Compound  Space group  Method  Lattice constant a [Å]  Lattice constant c [Å]  Density [g/cm³]  Mean distance to the nearest neighbour [Å]  Shortest distance between two atoms [Å]
scandium oxide (Sc<sub>2</sub>O)  I4<sub>1</sub>/amd  r²SCAN  4.370  9.744  3.781  2.192  2.192